Simulation summary

Calculations on CdAu2SiS4 in I-42m, No. 121 with LC-ωPBE yield a computed bandgap of 5.97 eV.
With SCAN+rVV10, we obtain for Zr2Nb2Cr6CoNi in P2/m a density of states N(E) averaged over approximately EF ± 0.4 eV of 1.204 states/eV per atom.
Calculations on TaMo15 in Pm-3m (+1.5% biaxial strain in the (001) plane) with HSE06 yield a computed bandgap of 0.00 eV.
With PET-MAD-S 1.6 (machine-learned potential), we obtain for Al5CdIr6 in Cmmm, No. 65 a V/N of 14.0 Å³ per atom.